- Ta$_{2}$W$_{2}$C$_{3}$N (Fmm2): PBE ρ 14.84 g/cm3, mean nearest-neighbor separation 2.213 angstrom, length of lattice vector a 5.735 angstrom, cell parameter along the b axis 5.926 angstrom, length of lattice vector c 10.27 angstrom, average distance from N to its 6 nearest neighbors 2.234 angstrom
- Sn3Ge (Cc): r²SCAN ρ 6.110 g/cm3, mean nearest-neighbor separation 2.671 angstrom, length of lattice vector a 10.82 angstrom, cell parameter along the b axis 7.768 angstrom, length of lattice vector c 7.723 angstrom, β (conventional cell) 134.1 deg
- ordered Cd$_{0.5}$Zn$_{0.5}$O (Cmmm): PBE ρ 5.698 g/cm3, mean nearest-neighbor separation 2.052 angstrom, length of lattice vector a 8.067 angstrom, cell parameter along the b axis 8.848 angstrom, length of lattice vector c 3.427 angstrom, average distance from Cd to its 4 nearest neighbors 2.226 angstrom
- ordered ThAs$_{0.5}$P$_{0.5}$ (P4/mmm): r²SCAN ρ 10.09 g/cm3, mean nearest-neighbor separation 3.123 angstrom, average distance from P to its 8 nearest neighbors 3.123 angstrom, average distance from As to its 8 nearest neighbors 3.123 angstrom
- Zr$_{2}$CN (P4/mmm): PBEsol ρ 7.050 g/cm3, mean nearest-neighbor separation 2.304 angstrom, average distance from N to its 6 nearest neighbors 2.307 angstrom, average distance from C to its 6 nearest neighbors 2.307 angstrom
- NaLiNb$_{2}$O$_{6}$ (R3): PBE ρ 4.191 g/cm3, mean nearest-neighbor separation 1.971 angstrom, length of lattice vector a 5.323 angstrom, length of lattice vector c 15.10 angstrom, average distance from Li to its 6 nearest neighbors 2.285 angstrom, average distance from Na to its 6 nearest neighbors 2.392 angstrom
- Au$_{8}$Pb$_{3}$Ge (P$\bar{4}$m2): r²SCAN ρ 14.85 g/cm3, average distance from Pb to its 16 nearest neighbors 3.354 angstrom, average distance from Ge to its 16 nearest neighbors 3.318 angstrom
- TiCrN$_{2}$ (P$\bar{6}$): PBEsol ρ 5.755 g/cm3, mean nearest-neighbor separation 1.961 angstrom, length of lattice vector a 4.896 angstrom, length of lattice vector c 5.332 angstrom, average distance from Cr to its 6 nearest neighbors 1.995 angstrom
- CsRbLiInCl6 (F-43m): PBEsol ρ 3.503 g/cm3, mean nearest-neighbor separation 2.737 angstrom, length of lattice vector a 10.16 angstrom, average distance from Rb to its 12 nearest neighbors 3.592 angstrom, average distance from Cs to its 12 nearest neighbors 3.592 angstrom
- ordered Zn$_{0.75}$Hg$_{0.25}$Te (P$\bar{4}$3m): PBEsol ρ 6.383 g/cm3, mean nearest-neighbor separation 2.659 angstrom, length of lattice vector a 6.180 angstrom, average distance from Hg to its 4 nearest neighbors 2.789 angstrom, average distance from Zn to its 4 nearest neighbors 2.640 angstrom
- CaMgRb$_{2}$F$_{6}$ (Fm$\bar{3}$m): PBE ρ 3.624 g/cm3, mean nearest-neighbor separation 2.265 angstrom, length of lattice vector a 8.619 angstrom, average distance from Mg to its 6 nearest neighbors 2.040 angstrom, average distance from Ca to its 6 nearest neighbors 2.269 angstrom
- InAl$_{5}$N$_{6}$ (R3): PBEsol ρ 4.125 g/cm3, mean nearest-neighbor separation 1.912 angstrom, length of lattice vector a 5.510 angstrom, length of lattice vector c 15.33 angstrom, average distance from Al to its 4 nearest neighbors 1.907 angstrom